First-principles data

* perovskite-phase BaTiO₃ with 1 lanthanum and 1 sodium co-substituted for barium in every 8 formula units, most stable configuration found, fully relaxed, monoclinic Cm, pseudocubic a ≤ b ≤ c: PBEsol on r2SCAN+rVV10 geometries (remark: not checked against measurements) avg. La Born effective charge (BEC, aa component) 4.16 e, mean lanthanum dynamical effective charge along the b axis 4.24 e, mean cc component of the Born effective charge tensor of La 4.24 e, avg. Ti Born effective charge (BEC, aa component) 6.63 e, mean titanium dynamical effective charge along the b axis 6.37 e, mean cc component of the Born effective charge tensor of Ti 6.37 e
* (La, Na) co-doped Ruddlesden-Popper Sr₄Ti₃O₁₀ (1 La and 1 Na on Sr sites per 2 formula units), lowest-energy configuration located, stress-free cell, space-group symmetry P1, ideal RP axes chosen with a ≤ b: PBEsol on r2SCAN+rVV10 geometries (remark: not checked against measurements; the Ruddlesden-Popper cell can't hold tilts that may lower it) avg. La Born effective charge (BEC, aa component) 4.31 e, mean lanthanum dynamical effective charge along the b axis 4.07 e, mean cc component of the Born effective charge tensor of La 3.73 e, avg. Ti Born effective charge (BEC, aa component) 6.87 e, mean titanium dynamical effective charge along the b axis 6.85 e, mean cc component of the Born effective charge tensor of Ti 5.68 e